DFT-r2SCAN predicts that KBa$_{3}$TaO$_{6}$ (R$\bar{3}$c) has a bulk modulus of 84 GPa. r2SCAN+U gives Ni$_{5}$MnO$_{6}$ (C2/m) a bulk modulus of 202 GPa. r2SCAN+rVV10 gives NaF (P6$_{3}$/mmc) a bulk modulus of 56 GPa. As measured, NaF (Fm-3m) has a bulk modulus of 48.5 GPa (single crystal, 300 K, from measured single-crystal elastic constants). r2SCAN+rVV10 gives LiSr3AlSb2Se2 (P21/c) a bulk modulus of 43 GPa. r2SCAN+rVV10 gives PdGaF$_{7}$ (P2$_{1}$/c) a bulk modulus of 38 GPa. DFT-r2SCAN predicts that Ca2PbZrO6 (P-1) has a bulk modulus of 126 GPa. DFT-r2SCAN predicts that CaLaLuHfO$_{6}$ (Pc) has a bulk modulus of 161 GPa. DFT-r2SCAN gives K$_{2}$(NO$_{2}$)(NO$_{3}$) (P2$_{1}$/m) a bulk modulus of 18 GPa.